DFT results

Compound & Case & Theory & Remark & Result \\
\hline
reaction Mo(N(CH3)2)2(NH3)* → Mo(N(CH3)2)2* + NH3* on Mo/N-terminated β-Mo2N(001) & - & RPBE//rev-vdW-DF2 & this method puts whole depositions too far uphill; the program warned about an electronic state & reaction energy at infinite separation of the adsorbed species -0.12 eV \\
α-cristobalite SiO₂(101) with single silanols (one OH per surface Si) at 4.9 per nm² & reaction O-Hf(NEtMe)3* + O3 → O-Hf(NEtMe)2(NMeCHMe-OOOH)* (oxidant's insertion; following O-H* + Hf(NEtMe)4 → O-Hf(NEtMe)3* + HNEtMe; the grafted Hf is bonded to one O and one OH of the surface), 1.63 nm² surface cell & r²SCAN+rVV10 & not checked against measurements & reaction energy ΔE, separated reactants → product -2.38 eV \\
fluorinated (101̄0)-oriented wurtzite ZnO, fluorine areal density 11.9×10¹⁴ cm⁻² & ligand transfer F* + CCl4 → Cl* + CFCl3, which hands Cl to a top Zn atom (originally bonded to 4 F and 1 O), 1.34 nm² surface cell & rev-vdW-DF2//r²SCAN+rVV10 & not checked against measurements; the product has a lower form; the surface is metastable, as it has a lower form & ΔE (separated reactants → separated products) 0.21 eV; reaction energy of the product desorption step 0.47 eV \\
Si₂H₆(ads) → SiH₃SiH₂(ads) + H(ads) on C54 TiSi₂(111) (Si termination, N(CH₃)₂ precoverage 3.7 nm⁻²) & surface cell area 1.36 nm² & r²SCAN+rVV10//rev-vdW-DF2 & not checked against measurements; an adsorbed state may be short-lived; it may split as it lands & reaction energy at infinite separation of the adsorbed species -0.41 eV \\
the reaction CH3CH(CH3)NC(CH3)NC(CH2)CH3* → CH3CH(CH3)NC(CH3)NC(CH)CH3* + H* on Al/Ni-terminated NiAl(110) & - & r²SCAN+rVV10//rev-vdW-DF2 & not checked against measurements & reaction energy at infinite separation of the adsorbed species -0.23 eV \\
*C₂H₅ → *CH₃CH + *H on the Al/Sc-terminated Al₃Sc(111) facet & - & RPBE//rev-vdW-DF2 & not checked against measurements & reaction energy at infinite separation of the adsorbed species -0.22 eV \\
HCl_ads + O_ads -> OH_ads + Cl_ads on Al₃Ta(110) (Al-terminated) & - & optB88-vdW//rev-vdW-DF2 & not checked against measurements & reaction energy at infinite separation of the adsorbed species -1.21 eV \\
the reaction Al(N(CH3)2)3F* → Al(N(CH3)2)2F* + N(CH3)2* on Al/Rh-terminated RhAl(110) & - & RPBE//rev-vdW-DF2 & this method puts whole depositions too far uphill & reaction energy at infinite separation of the adsorbed species -0.83 eV \\
surface reaction CHCCHCHC_ads → CCHCHC_ads + CH_ads over Rh(111) & - & rev-vdW-DF2 & not checked against measurements & reaction energy at infinite separation of the adsorbed species -0.42 eV \\
the reaction ring-C6* → chain-C6* on Mo(321) & chain-C6: a chain of bare carbon atoms, ring-C6: a ring of bare carbon atoms & rev-vdW-DF2 & not checked against measurements & reaction energy at infinite separation of the adsorbed species -1.59 eV \\
bare Ru(0001) & reaction C6H15O3Si* + H2 → Si(nPr)(OMe)3 + H* at a full inhibitor layer of trimethoxy(propyl)silane (bound by Si(nPr)(OMe)3 → SiC6H15O3* + ½ H2; 1.9 per nm²), 1.57 nm² cell & r²SCAN+rVV10 & this method missed its lab check on layers' densities and losses; the reference surface relaxed to a lower form & reaction energy from the separated reactants to the adsorbed products -0.76 eV; reaction energy between isolated reactants and isolated products 0.50 eV; byproduct desorption energy, E_des 1.27 eV \\
clean (100) surface of TiN & reaction MoO2Cl2 → MoO2Cl* + Cl* at a full inhibitor layer of butanal (bound by butanal → C4H7O* + ½ H2; 5.6 per nm²), 1.78 nm² supercell & rev-vdW-DF2//r²SCAN+rVV10 & not checked against measurements & reaction energy from the separated reactants to the adsorbed products -0.56 eV \\
surface step CCH₂CH₂C* + O* → CCH₂CHC* + OH* on the (211) face of iridium & - & rev-vdW-DF2 & not checked against measurements & reaction energy at infinite separation of the adsorbed species 0.23 eV \\
otherwise clean Si₀.₅Ge₀.₅(001)(2×1) of an unrelaxed epilayer lattice-locked to silicon, −2.0% biaxial strain & reaction Cl* + H* → HCl(g) (recombinative desorption) at the two atoms of one dimer (Si-Cl and Si-H), 2.36 nm² surface cell & HSE06-D3(BJ)//r²SCAN+rVV10 & not checked against measurements; one random arrangement of the alloy & reaction energy to the separated products 2.75 eV \\
dissociation of adsorbed Al(C₂H₅)Cl into Al(C₂H₅)* and Cl* on Al-terminated Al₃Ti(110) & - & r²SCAN+rVV10//rev-vdW-DF2 & this method puts whole depositions too far uphill & reaction energy at infinite separation of the adsorbed species 0.27 eV \\
amorphous WO₃ with an OH density of 4.1 nm⁻², as a model of native W oxide & reaction Ru(tmm)(CO)3 → Ru(tmm)(CO)2* + CO (Ru(tmm)(CO)3 = tricarbonyl(trimethylenemethane)ruthenium) at a full inhibitor layer of trimethoxy(propyl)silane (bound by Si(nPr)(OMe)3 + H* → SiC5H13O2* + CH4O; 2.0 per nm²), less one molecule per cell,, 1.46 nm² supercell & HSE06-D3(BJ)//r²SCAN+rVV10 & not checked against measurements; a structure isn't fully relaxed; one patch of a glass that a learned potential made & reaction energy from the separated reactants to the adsorbed products 0.88 eV \\